With r2SCAN, we obtain for D019 Mn3Ga (space group P63/mmc) a cell volume per atom of 15 Å^3/atom.